Computed values

When the reaction Mo(NtBu)2(NMe2)2 → Mo(NtBu)2(NMe2)* + NMe2* (Mo(NtBu)2(NMe2)2 = bis(tert-butylimido)bis(dimethylamido)molybdenum) at a full inhibitor layer of bis(dimethylamino)dimethylsilane (bound by SiMe2(NMe2)2 → SiC6H17N2* + ½ H2; 2.0 per nm²) on Mo(110) (clean surface) (1.54 nm² surface unit cell) is calculated with rev-vdW-DF2//r2SCAN+rVV10 (remark: not checked against measurements; a product has no bond to the surface, and might desorb; the inhibitors move aside, over an unknown barrier), the final-state energy with products adsorbed, relative to reactants at infinite separation is 0.05 eV.
We ran RPBE//r2SCAN+rVV10 on the reaction O-H* + (O)2TaCl3* → (O)3TaCl2* + HCl (later ligand exchange; following O-H* + TaCl5 → O-TaCl4* + HCl and then O-H* + O-TaCl4* → (O)2TaCl3* + HCl; the grafted Ta is bonded to two O of the surface) on amorphous SiO2 surface with an OH density of 4.1 nm⁻² (surface cell area 1.45 nm²) (remark: not checked against measurements; may be largely strain; one patch of a glass that a learned potential made) and found that its reaction energy including product desorption is 0.66 eV, its reaction energy, final state = products on the surface before desorption is 0.76 eV and its energy cost of desorbing the gaseous product from the surface is -0.10 eV.